{"compound": "single-layer WSe₂ with an amorphous HfO₂ overlayer", "system": "Se vacancy with added 2 H (charge +2; 1.3 Å into the monolayer WSe2 from the interface; nearest its centre are H at 1.5 Å, W at 2.2 Å and H at 2.3 Å) in a stack", "method": "PBEsol on HSE06+D3(BJ) geometries", "remark": "atoms' shifts narrowly missed their lab check; one small model of the interface", "defect-induced initial-state ΔE_B(Se 3d) for one atom at a distance of 4.2 Å from the defect center [eV]": 0.31, "defect-induced initial-state ΔE_B(O 1s) for one atom at a distance of 4.8 Å from the defect center [eV]": 0.56, "defect-induced initial-state ΔE_B(Hf 4f) for one atom at a distance of 4.9 Å from the defect center [eV]": 0.44, "defect-induced initial-state ΔE_B(O 1s) for one atom at a distance of 5.0 Å from the defect center [eV]": 0.30, "defect-induced initial-state ΔE_B(O 1s) for one atom at a distance of 5.4 Å from the defect center [eV]": 0.22}